Simulation summary

formula, system, functional, remark, "ΔE_rxn of O vacancy filling (½N2 reference, charge 0 → -1, E_F = E_C, negative when favored) [eV]", "ΔE_rxn of O vacancy filling (½N2 reference, charge +2 → -1, E_F = E_C, negative when favored) [eV]"
N on O's site in amorphous Ga-Zn oxide (Ga:Zn = 2:1), mean over sites, DFT (r2SCAN), "a learned potential made the glass; not checked against measurements, and a related check on crystals missed", -0.53, -1.01
N-for-O substitution in amorphous Ga-Zn oxide with 1 Ga to every 1 Zn, "at an O site originally bonded to Ga at 1.85 Å, Ga at 1.89 Å, Zn at 2.12 Å, Zn at 2.25 Å", hybrid DFT (HSE06), "a learned potential made the glass; not checked against measurements, and a related check on crystals missed; one site in one model", -0.52, -1.55